DFT results

When the gas-phase reaction Rh(hfac)(CO)2 → Rh(hfac)(CO) + CO (hfac: hexafluoroacetylacetonate) is calculated with a collision-limit estimate on ωB97M(2)//PBE0-D3(BJ) with Lindemann falloff (remark: not checked against measurements), the log10 of the upper limit to the rate constant in s⁻¹ at 300 °C in 100 Pa of N2 is -2.1.
We ran a collision-limit estimate on CCSD(T)//PBE0-D3(BJ) on the gas-phase reaction SiH2I2 → SiHI2 + H (remark: not checked against measurements) and found that its maximum possible log10 k∞ at 200 °C, k∞ in s⁻¹ is -23.1, its maximum possible log10 k∞ at 300 °C, k∞ in s⁻¹ is -16.1 and its maximum possible log10 k∞ at 400 °C, k∞ in s⁻¹ is -11.1.
When one CH4 molecule in amorphous phase of SiO2 (lowest-energy solute site in one amorphous cell, centred 3.38 Å from the nearest atom of the solute-free host, minimum solute–host separation r(H–O) = 2.82 Å) is calculated with PBE0-D3(BJ) on r²SCAN+rVV10 geometries (remark: not checked against measurements; a learned potential made the glass), the solution energy E_sol (gas-phase reference, negative = bound) is -0.34 eV.
We ran B2GP-PLYP-D3(BJ)//ωB97X-D3(BJ) on the gas-phase dissociative electron attachment e⁻ + C2H5I → CH2I + CH3⁻ (parent molecule: iodoethane) (remark: not checked against measurements) and found that its thermodynamic energy threshold E_thr at 0 K is 3.78 eV.
We ran HSE06 on r²SCAN+rVV10 geometries on perovskite BaTiO3 with 1 Ca for Ti and 1 O vacancy in 8 formula units (lowest arrangement found, stress-free, space group P1) (remark: not checked against measurements; a lower form of the perovskite cell exists; functionals give different space groups) and found that its calculated band gap is 3.8 eV.
We ran LAK on r²SCAN geometries on an O atom (bonded to 2 In and 1 Zn; 2.39 Å from the defect) at interstitial H (charge +1; as a hydroxyl; nearest metals Ga at 2.4 Å, In at 2.6 Å, In at 2.7 Å, In at 3.0 Å and Ga at 3.3 Å) in amorphous In-Ga-Zn-O (In:Ga:Zn = 2:2:1) (remark: such values missed their lab check; a learned potential made the glass; includes a lasting rearrangement of the glass) and found that its nuclear quadrupole coupling constant C_Q of ¹⁷O is 5.63 MHz.
We ran PBEsol ΔSCF on r²SCAN+rVV10 geometries on a C atom (in C8H23N4Zr; bonded to 3 H and N; one of 7 alike) of reacted Zr(NMe2)4 (split into C8H23N4Zr (on W) and H (on W)) on clean W(110) surface (adsorption density 0.88 nm⁻²) (remark: not checked against measurements; other products may be lower) and found that its C 1s BE shift (adsorbate-free surface WF added, ref. C bonded to 3 H and N in TDMAZ gas) is -0.48 eV.
When the reactant complex (RC) of the protolysis ScCl3(g) + HCOOH(g) → Sc(HCOO)Cl2(g) + HCl(g) (multiplicity = 1) is calculated with ωB97M-V//ωB97X-D3(BJ) (remark: not checked against measurements), the enthalpy relative to the separated reactants at 298 K is -151.8 kJ mol⁻¹.